Computed values

[PBEsol+DMFT] Fe1 Ir2 Pd1 (R-3m, no. 166): maximum PM-phase persistent d-shell moment = 1.538 Bohr magnetons, maximum equal-time d-shell moment = 2.261 Bohr magnetons, quasiparticle mass enhancement factor m*/m_b = 2.182
[HSE06] Au2 Bi1 In2 (100) surface (Cmc2_1, no. 36), 8.6-Å-thick slab (remark: doubtful: it includes the strain energy of another functional's geometry): γ_surf = 0.56 J m-2